r2SCAN+rVV10 run on clean Si(001)-2×1, strained by −1.5% in its plane, reaction SiH2Cl2(g) → SiH2Cl* + Cl* (dissociative adsorption; the two halves go to the two atoms of one dimer) at whichever two nearby dimer atoms give the lowest path (bare Si and bare Si), 2.29 nm² cell finished: ZPE contribution to the surface reaction barrier Ea, referenced to the adsorbed reactant = -0.01 eV, ΔZPE of the transition state relative to the separated reactants = 0.00 eV, zero-point energy correction to the adsorption energy before reaction = 0.02 eV, ZPE contribution to the overall reaction energy, from the separated reactants to the product = 0.02 eV
r2SCAN+rVV10 run on amorphous SiO₂ with an areal fluorine density of 4.1 atoms/nm², etch step (*O)2SiF2 + HF(g) → (*O)SiF3 + *OH (HF breaking the Si-O back bond), at the Si that starts bonded to F at 1.56, F at 1.58, O at 1.60 and O at 1.61 Å, whose 1.61 Å bond breaks, 1.45 nm² cell (remark: one patch of a glass that a learned potential made; one site of one small amorphous model; the surface is metastable, as it has a lower form) finished: zero-point contribution to the activation barrier measured from the adsorbed reactant = -0.06 eV, ZPE(TS) − ZPE(separated reactants) = 0.01 eV, ZPE correction to the reactant adsorption energy = 0.07 eV, ZPE(product) − ZPE(separated reactants) = 0.09 eV